Crystal; Case; Theory; Computed smallest direct gap [eV]
LaPTe; (010)-cut slab, ~8 Å thick, indexed on the ordered crystal's axes; SCAN+rVV10; 0.191